Computed values

Task: estimate the r2SCAN+rVV10 result for Ba3FeBi2O9 [P-3m1] (+2.25% shear strain between [11-20] and [1-100]).
Answer: net magnetization 0.3 Bohr magnetons per atom

Q: What does HSE06 hybrid DFT give for kesterite-type Cu2ZnSnS4?
A: The theoretical Eg (direct) is 1.308 eV.